Relaxed structures from a DFT study of the reaction HCOOH* → HCO* + OH* on Rh(111) precovered with 9.9 F per nm²

They can include metastable forms and reference structures, such as a clean host or a free molecule. Learned potentials proposed many of the starting structures, and made any amorphous part.

A slab (F10Rh64), relaxed in rev-vdW-DF2 with the first 32 atoms held:
74
Lattice="10.7803 0 0 -5.3901 9.336 0 0 0 25" pbc="T T F"
Rh 0 1.556 6
Rh 2.695 1.556 6
Rh 5.39 1.556 6
Rh 8.085 1.556 6
Rh -1.347 3.89 6
Rh 1.347 3.89 6
Rh 4.043 3.89 6
Rh 6.738 3.89 6
Rh -2.695 6.224 6
Rh 0 6.224 6
Rh 2.695 6.224 6
Rh 5.39 6.224 6
Rh -4.043 8.558 6
Rh -1.348 8.558 6
Rh 1.348 8.558 6
Rh 4.043 8.558 6
Rh 1.347 0.778 8.2
Rh 4.043 0.778 8.2
Rh 6.738 0.778 8.2
Rh 9.433 0.778 8.2
Rh 0 3.112 8.2
Rh 2.695 3.112 8.2
Rh 5.39 3.112 8.2
Rh 8.085 3.112 8.2
Rh -1.347 5.446 8.2
Rh 1.347 5.446 8.2
Rh 4.043 5.446 8.2
Rh 6.738 5.446 8.2
Rh -2.695 7.78 8.2
Rh 0 7.78 8.2
Rh 2.695 7.78 8.2
Rh 5.39 7.78 8.2
Rh 2.69 -0.001 10.324
Rh 1.351 2.34 10.331
Rh 6.736 2.329 10.346
Rh 5.382 4.673 10.339
Rh 0.008 0.001 10.417
Rh 5.374 0.008 10.384
Rh 8.102 0.006 10.401
Rh -1.347 2.338 10.361
Rh 4.065 2.347 10.407
Rh -0.021 4.656 10.391
Rh 2.695 4.652 10.414
Rh 8.064 4.653 10.377
Rh -1.351 6.973 10.411
Rh 1.341 6.998 10.428
Rh 4.034 6.995 10.431
Rh 6.724 6.988 10.404
Rh 0.045 1.56 12.53
Rh 2.694 1.562 12.488
Rh 8.12 1.552 12.511
Rh -1.361 3.834 12.534
Rh 1.361 3.835 12.531
Rh 4.015 3.86 12.546
Rh 6.72 3.876 12.482
Rh -2.717 6.241 12.532
Rh -4.019 8.615 12.54
Rh -1.395 8.592 12.511
Rh 1.334 8.594 12.53
Rh 5.37 1.495 12.566
Rh 0.016 6.269 12.57
Rh 2.649 6.289 12.57
Rh 5.403 6.277 12.562
Rh 4.069 8.593 12.559
F 5.463 3.135 14.09
F 3.97 5.44 14.072
F -1.322 5.491 14.079
F 6.178 0.289 14.218
F 0.698 2.737 14.2
F 8.48 2.685 14.182
F 6.727 6.044 14.178
F 1.332 6.22 14.223
F -2.658 8.693 14.2
F 4.109 8.634 14.47
